DFT results

Compound, Symmetry, Case, Theory, Calculated electronic band gap [eV]
hexagonal C₂SeSnZr₄, #187, "-2.25% biaxial strain in the (0001) plane, other dimensions held", DFT-LDA, 0.0
monoclinic C₅H₅ClIAs, #11, at 1 GPa, r2SCAN+D3(BJ), 2.6
orthorhombic intermetallic Rh₅Al₃, #65, -1% biaxial strain in the (010) plane, HSE12, 0.0
C15 Cr₂Nb, #227, -, PBEsol+DMFT, 0.0